Within MACE-MPA-0 (machine-learned potential), orthorhombic vanadium cobalt germanide VCoGe in Pnma (under biaxial strain of -1.6% in the (001) plane) is found to have an average volume per atom of 12.7 A^3/atom.
Within PBEsol, rhombohedral intermetallic Ta5Cr2 in R-3m (under biaxial strain of +0.75% in the (0001) plane) is found to have an average volume per atom of 16.0 A^3/atom.
Within PBE+U, Ba2GdMoO6 in P-1 is found to have an average volume per atom of 15.5 A^3/atom.
Within r2SCAN, triclinic CdBiAsO5 in P-1 is found to have an average volume per atom of 14.6 A^3/atom.
Within r2SCAN, rhombohedral sodium barium arsenide Na4BaAs2 in R-3m is found to have an average volume per atom of 27.0 A^3/atom.
orthorhombic cadmium manganite in Imma was studied in HSE03, where its average volume per atom equals 11.9 A^3/atom.
Within r2SCAN, Li2Ta2Se3S in P3m1 is found to have an average volume per atom of 17.5 A^3/atom.
Within optPBE-vdW, hexagonal iron aluminum germanide Fe6AlGe in P-6m2 (antiferromagnetic order between adjacent (0001) planes) is found to have an average volume per atom of 11.8 A^3/atom.
tetragonal calcium scandium antimonide CaScSb2 in I4/mmm (under biaxial strain of +3.6% in the (001) plane) was studied in PET-OMat-S (machine-learned potential), where its average volume per atom equals 30.2 A^3/atom.
Within PET-MAD-S 1.6 (machine-learned potential), trigonal Sn3Sb2Se6 in P-31m is found to have an average volume per atom of 28.8 A^3/atom.
Within r2SCAN, tetragonal Sb2InSn in P4/mmm (under biaxial strain of -2% in the (001) plane) is found to have an average volume per atom of 27.5 A^3/atom.
cubic iron copper oxide Fe3CuO in Pm-3m was studied in r2SCAN, where its average volume per atom equals 11.1 A^3/atom.